Calculated properties

| formula | space group | functional | remark | result |
|---|---|---|---|---|
| GaAl₂N₃ | Imm2 | r2SCAN+SOC | - | cell volume per atom 10.7 A^3/atom |
| In2SeI4 | I4/mmm | r2SCAN | without LO-TO splitting | highest phonon wavenumber at q = 0 (without LO–TO splitting) 134 cm⁻¹ |
| Rb₂YGaBr₆ | R3̄ | PET-OMAD-S (machine-learned potential) | - | cell volume per atom 35.6 A^3/atom |
| BaSr₃Hf₄O₁₂ | P4/mmm | PBEsol | - | cell volume per atom 14.0 A^3/atom |